Calculated properties

formula & space group & system & method & result \\
\hline
Sb6STe8 & C2/m & nanosheet, 2-layer-thick film & PBE+D3(BJ) & cleavage energy 0.44 J/m^2 \\
AgAuPb8 & C222 & - & SevenNet-l3i5 (machine-learned potential) & formation enthalpy -0.01 eV/atom \\
GaAlP2 & R3m & - & PBE & unit cell dimension a 3.894 Å; cell parameter along the c axis 19.07 Å \\
BaAl4 & I4/mmm & (100) surface, 11.3 Å thick & PBEsol & WF 3.53 eV \\